Computed values

LAK on r2SCAN geometries gives an In atom (neighbours O at 1.98, 2.05, 2.11 and 2.20 Å; nearest metal Zn at 3.26 Å; 2.74 Å from the defect) at interstitial H (charge 0; as H on metal; nearest metals Zn at 1.8 Å, In at 2.7 Å, In at 3.0 Å, Zn at 3.4 Å and Zn at 3.5 Å) in amorphous InGaZnO4 of low density (5.24 g/cm³) (remark: a learned potential made the glass; the isotropic part lacks core polarization; this form is never the stable one in HSE06) a Fermi contact term for ¹¹⁵In of -68.6 MHz, a principal ¹¹⁵In hyperfine coupling constant of least magnitude of -67.2 MHz, an intermediate-magnitude principal value of the ¹¹⁵In hyperfine tensor of -68.1 MHz and a largest-magnitude principal value of the ¹¹⁵In hyperfine tensor of -70.3 MHz.